An In atom (bonded to 5 O; to 6 O without the defect; 2.64 Å from the defect) at an O vacancy (charge +2; the missing O was bonded to 3 In and 1 Ga; nearest metals Ga at 2.1 Å, In at 2.3 Å, In at 2.6 Å, In at 2.6 Å and Ga at 3.3 Å) in amorphous InGaZnO₄ with a low mass density of 5.53 g cm⁻³ was studied in LAK on r²SCAN geometries (remark: such values missed their lab check, which had only other elements; a learned potential made the glass; includes a lasting rearrangement of the glass), where its quadrupole coupling constant C_Q of ¹¹⁵In equals 427 MHz.